RuWB4(11-20) surface (space group P-6m2), 8.7 Å thin film by PET-MAD-S 1.6 (machine-learned potential) -> surface energy σ 3.5 J m⁻²
WTaGe2Si2(110) surface (space group P4/mmm), 4.6 Å thin film by DFT-PBEsol -> surface energy σ 2.0 J m⁻²